compound, symmetry, system, method, remark, γ_surf [J m-2]
H6 Mn1 Na1 Rb2(11-20) surface, "P-3m1, No. 164", 8.9 Å thick, DFT (r2SCAN), -, 0.28
Mn1 Ru1 Sc1 Si2(100) surface, "I-4m2, No. 119", 3.9 Å thick, r2SCAN+rVV10, doubtful: it includes the strain energy of another functional's geometry, 2.15